DFT results

| Compound | Symmetry | Case | Theory | Remark | Overall reaction energy per atom removed [eV] |
|---|---|---|---|---|---|
| β-ZrF4(100) with one added ZrF4 unit | - | reaction Zr* + 4 F* + C2H6(g) → ZrF3(C2H5)(g) + HF(g) at the added Zr atom (originally bonded to 6 F), 1.54 nm² cell | r²SCAN+rVV10 | this method missed its lab check on which materials etch | 4.47 |
| HfF4(100) with one added HfF4 unit | - | reaction Hf* + 4 F* + C2H6(g) → HfF3(C2H5)(g) + HF(g) at the added Hf atom (originally bonded to 6 F), 1.52 nm² cell | r²SCAN+rVV10 | this method missed its lab check on which materials etch | 4.46 |
| bare (0001) face of alpha-phase Al$_2$O$_3$ | - | reaction Al* + 3 CH3COOH(g) → Al vacancy holding 3 H + Al(CH3COO)3(g) at a top Al atom (originally bonded to 3 O), A = 1.37 nm² per surface cell | RPBE//r²SCAN+rVV10 | r2SCAN+rVV10 missed its lab check on which materials etch | -1.68 |
| F-terminated wurtzite ZnO(10-10) with 11.9 F/nm² | - | reaction Zn* + 2 F* + NH3(g) → Zn vacancy + ZnF(NH2)(g) + HF(g) at a top Zn atom (originally bonded to 4 F and 1 O), A = 1.34 nm² per surface cell | ωB97M-V//r²SCAN+rVV10 | r2SCAN+rVV10 missed its lab check on which materials etch; the surface is metastable, as it has a lower form | 3.13 |
| GaF$_3$(01-12) (6-fold coordinated site) | - | reaction Ga* + 3 F* + 2 Al(CH3)3(g) → Ga vacancy + GaF(CH3)2(g) + 2 AlF(CH3)2(g) at a top Ga atom (originally bonded to 6 F), A = 2.01 nm² per surface cell | ωB97M-V//r²SCAN+rVV10 | r2SCAN+rVV10 missed its lab check on which materials etch | 1.64 |
| YF$_3$(010) slab | - | reaction Y* + 3 F* + Al(CH3)3(g) → Y vacancy + YF2(CH3)(g) + AlF(CH3)2(g) at a top Y atom (originally bonded to 8 F), A = 1.66 nm² per surface cell | r²SCAN+rVV10 | this method missed its lab check on which materials etch | 7.13 |
| crystalline HfF$_4$ | C2/c | etch reaction HfF4(s) + 4 H2(g) → HfH4(g) + 4 HF(g) | RPBE//r²SCAN+rVV10 | only r2SCAN+rVV10 has a lab check's verdict | 9.42 |
| MgF2(110) | - | reaction Mg* + 2 F* + CH4(g) → Mg vacancy + MgF(CH3)(g) + HF(g) at a top Mg atom (originally bonded to 5 F), 1.58 nm² cell | r²SCAN+rVV10 | this method missed its lab check on which materials etch | 8.26 |
| m-HfO$_2$(-111) fluorinated to 18.3 F per nm² | - | reaction Hf* + 4 F* + HCl(g) → Hf vacancy + HfF3Cl(g) + HF(g) at a top Hf atom (originally bonded to already come out onto the surface, 6.3 Å from its site, and has 6 F), for a reconstructed variant of the surface, lateral cell area 1.31 nm² | HSE06-D3(BJ)//r²SCAN+rVV10 | r2SCAN+rVV10 missed its lab check on which materials etch; the surface has many rebuilt forms, and lower ones may exist; the surface is metastable, as it has a lower form | 2.76 |
| bulk MgCl2 | R-3m | etch reaction MgCl2(s) + HNMe2(g) → MgCl(NMe2)(g) + HCl(g) | rev-vdW-DF2//r²SCAN+rVV10 | only r2SCAN+rVV10 has a lab check's verdict | 3.93 |
| α-AlF$_3$ (01-12) surface with one additional AlF$_3$ unit on it | - | reaction Al* + 3 F* + TMEDA(g) → AlF3(TMEDA)(g) (TMEDA = tetramethylethylenediamine) at the added Al atom (originally bonded to 5 F), A = 1.92 nm² per surface cell | r²SCAN+rVV10 | not checked against measurements | 1.21 |
| crystalline ZnF$_2$ | P42/mnm | etch reaction ZnF2(s) + CO(g) → ZnF2(CO)(g) | ωB97M-V//r²SCAN+rVV10 | only r2SCAN+rVV10 has a lab check's verdict | 2.51 |
| non-crystalline AlOF | - | reaction Al* + 3 F* + 2 SiCl4(g) → Al vacancy + AlFCl2(g) + 2 SiFCl3(g) at a top Al atom (originally bonded to 4 F and 2 O), for a reconstructed variant of the surface, lateral cell area 1.39 nm² | r²SCAN+rVV10 | this method missed its lab check on which materials etch; one site of one small amorphous model | 4.94 |
| CoCl$_2$(10-14) slab | - | reaction Co* + 2 Cl* + 2 HCOOH(g) → Co vacancy + Co(HCOO)2(g) + 2 HCl(g) at a top Co atom (originally bonded to 5 Cl), A = 1.49 nm² per surface cell | RPBE//r²SCAN+rVV10 | r2SCAN+rVV10 missed its lab check on which materials etch; its electronic state is in doubt | 1.60 |
| LaF$_3$(0001) slab | - | reaction La* + 3 F* + 3 Ga(NMe2)3(g) → La vacancy + La(NMe2)3(g) + 3 GaF(NMe2)2(g) at a top La atom (originally bonded to 9 F), A = 1.33 nm² per surface cell | HSE06-D3(BJ)//r²SCAN+rVV10 | r2SCAN+rVV10 missed its lab check on which materials etch | 8.17 |
| amorphous HfOF2 | - | reaction Hf* + 4 F* + 3 HCl(g) → Hf vacancy + HfFCl3(g) + 3 HF(g) at a top Hf atom (originally bonded to 6 F), 1.39 nm² cell | ωB97M-V//r²SCAN+rVV10 | r2SCAN+rVV10 missed its lab check on which materials etch; one site of one small amorphous model | 3.62 |
| (110) facet of α-PdCl$_2$ | - | reaction Pd* + 2 Cl* + 2 NH3(g) → Pd vacancy + PdCl2(NH3)2(g) at a top Pd atom (originally bonded to 4 Cl), A = 1.55 nm² per surface cell | r²SCAN+rVV10 | not checked against measurements | 1.49 |
| ScF3(100) at its sixfold site | - | reaction Sc* + 3 F* + 3 SiCl4(g) → Sc vacancy + ScCl3(g) + 3 SiFCl3(g) at a top Sc atom (originally bonded to 6 F), 1.62 nm² cell | RPBE//r²SCAN+rVV10 | r2SCAN+rVV10 missed its lab check on which materials etch; includes a rearrangement of the surface; the vacancy's form may be peculiar to r2SCAN+rVV10 | 3.32 |
| fluorinated In$_2$O$_3$(111) surface of the bixbyite phase at a F coverage of 3.4 nm⁻² | - | reaction In* + 3 F* + Al(CH3)3(g) → In vacancy + InF2(CH3)(g) + AlF(CH3)2(g) at a top In atom (originally bonded to 3 O and 3 F), A = 1.78 nm² per surface cell | ωB97M-V//r²SCAN+rVV10 | r2SCAN+rVV10 missed its lab check on which materials etch | 4.90 |
| fluorinated β-Ga2O3(010), with 11.6 F per nm² | - | reaction Ga* + 3 F* + 3 Hacac(g) → Ga vacancy + Ga(acac)3(g) + 3 HF(g) at a top Ga atom (originally bonded to 3 F and 2 O), 1.37 nm² cell | r²SCAN+rVV10 | this method missed its lab check on which materials etch; the surface is metastable, as it has a lower form | 3.69 |
| fluorinated monoclinic HfO2(-111), with 18.3 F per nm² | - | reaction Hf* + 4 F* + 2 Hhfac(g) → Hf vacancy + HfF2(hfac)2(g) + 2 HF(g) at a top Hf atom (originally bonded to already come out onto the surface, 6.3 Å from its site, and has 6 F), in a rebuilt form of the surface, 1.31 nm² cell | rev-vdW-DF2//r²SCAN+rVV10 | r2SCAN+rVV10 missed its lab check on which materials etch; the surface has many rebuilt forms, and lower ones may exist; the surface is metastable, as it has a lower form | 1.95 |
| δ-ZnCl$_2$ (100) slab | - | reaction Zn* + 2 Cl* + HCOOH(g) → Zn vacancy + ZnCl(HCOO)(g) + HCl(g) at a top Zn atom (originally bonded to 4 Cl), A = 1.82 nm² per surface cell | HSE06-D3(BJ)//r²SCAN+rVV10 | r2SCAN+rVV10 missed its lab check on which materials etch | 3.14 |
| crystalline NiCl$_2$ | R-3m | etch reaction NiCl2(s) + NMe3(g) → NiCl2(NMe3)(g) | RPBE//r²SCAN+rVV10 | only r2SCAN+rVV10 has a lab check's verdict | 0.12 |
| Ru(0001) slab with an adatom | - | reaction Ru* + 2 Hhfac(g) → Ru(hfac)2(g) + H2(g) at the added Ru atom (originally bonded to 3 Ru), A = 1.57 nm² per surface cell | rev-vdW-DF2//r²SCAN+rVV10 | not checked against measurements; its electronic state is in doubt | 0.58 |